{"compound": "Ge2MnSe4", "space_group": "R-3m", "system": "manganese-site tantalum, 1 in 4", "method": "rVV10", "energy of substitution [eV]": -0.47}
{"compound": "HgZn2S3", "space_group": "R3m", "system": "(11-20) surface, 5.8 Å film", "method": "WC", "remark": "doubtful: it includes the strain energy of another functional's geometry", "surface energy σ [J m⁻²]": 0.44}
{"compound": "D03 Fe3Si", "system": "silicon-site tin, 1 in 8", "method": "DFT (PBEsol)", "unit-cell parameter a [Å]": 5.580, "mean dopant–neighbour distance over the 8 closest atoms [Å]": 2.515, "change in average atomic volume [%]": 2.874}
{"compound": "Ti7C2N5", "space_group": "R-3m", "method": "DFT (PBEsol)", "DOS within ~0.4 eV of EF [states/eV per atom]": 0.354, "Voigt–Reuss–Hill shear modulus [GPa]": 204.3, "polycrystalline Young's modulus (Hill) [GPa]": 496.6, "C11 [GPa]": 553.5, "C12 [GPa]": 152.1, "C13 [GPa]": 168.2}